{"formula": "Sr5CaO6", "sg": "C2/m", "case": "(111)-oriented surface, Sr2O2-terminated, with SrCaO2 beneath, from the bulk band edges", "xc": "r²SCAN", "CBM depth below vacuum [eV]": 0.14}
{"formula": "bismuth telluride iodide", "sg": "P2_1/m", "case": "Bi-site Pb (Pb_Bi), in equilibrium with the host's decomposition products", "xc": "r²SCAN+rVV10 with HSE06 band edges", "remark": "further charges may be stable", "formation energy with the Fermi level at midgap [eV]": 0.53}
{"formula": "CaNiH3BP2O10", "sg": "C2/c", "case": "(11-1)-oriented surface, O-terminated, with H (out of HO) and BO2 beneath, from the bulk band edges", "xc": "r²SCAN+U", "E_vac − E_VBM [eV]": 7.24}
{"formula": "digold trioxide", "sg": "Fdd2", "case": "O-site C (C_O), 16b (0.02, 0.33, 0.13)", "xc": "r²SCAN with HSE06 band edges", "remark": "further charges may be stable", "charge-state transition level (0/-) referenced to the VBM [eV]": 2.07, "charge-state transition level (0/-) under the CBM [eV]": 0.44}
{"formula": "LaZnPO", "sg": "P4/nmm", "xc": "r²SCAN", "nearest-neighbour La–O distance [angstrom]": 2.37, "nearest-neighbour Zn–P distance [angstrom]": 2.48}
{"formula": "antimony(III) phosphate", "sg": "P2_1/m", "case": "(101)-oriented surface, O-terminated, with O and P beneath, from the bulk band edges", "xc": "HSE", "E_vac − E_VBM [eV]": 8.33}
{"formula": "CdAl4As4S", "sg": "R3m", "case": "(11-20)-oriented surface, CdAl4As4S-terminated, with CdAl4As4S beneath, from the bulk band edges", "xc": "HSE", "CBM depth below vacuum [eV]": 3.51}
{"formula": "manganese phosphorus triselenide", "sg": "R-3", "case": "(01-12)-oriented surface, terminated by a half layer of Se, with Mn, 2 Se and P beneath", "xc": "r²SCAN+rVV10", "Mn magnetic moment (topmost sites, within atomic spheres) [μB]": 4.28}